Calculated properties

## Hf3N4Na (space group R-3m), (0001) surface plane, slab: large
r²SCAN results
r2SCAN-calculated adsorption energy E_ads for CO: -0.49 eV

## Hf5In5Ru8 (space group I4/m), (110) surface plane
r²SCAN results
r2SCAN-calculated adsorption energy E_ads for CO: -2.48 eV

## C4Sn3Ta2Ti4 (space group P6_3/mmc), (0001) surface plane
r²SCAN results
r2SCAN-calculated adsorption energy E_ads for CO: -0.04 eV

## Cu5V12O30 (space group C2/m), (001) surface, slab: large
r²SCAN results
r2SCAN-calculated adsorption energy E_ads for CO: -0.13 eV

## Hf6Li3N8 (space group P-3m1), (0001) surface plane, slab: large
r²SCAN results
r2SCAN-calculated adsorption energy E_ads for CO: -0.38 eV

## GaIn2N2Zr4 (space group P3m1), (0001) surface plane, slab: large
r²SCAN results
r2SCAN-calculated adsorption energy E_ads for CO: -0.41 eV